Computed values

r2SCAN meta-GGA predicts that an O atom (neighbours Zn at 1.89 Å (which has 3 O), Zn at 1.96 Å (4 O), In at 2.08 Å (3 O); 4.04 Å from the defect) at an O vacancy (charge +1; the missing O was bonded to 2 In and 1 Zn; nearest metals In at 2.1 Å, Zn at 2.5 Å, In at 2.5 Å, Ga at 3.1 Å and Ga at 3.6 Å) in amorphous InGaZnO4 of low density (4.75 g/cm³) (remark: a learned potential made the glass; this form is never the stable one in HSE06) has a s-orbital spin population in the atom's PAW sphere of 0.006 electrons and a p-orbital spin population in the atom's PAW sphere of 0.058 electrons.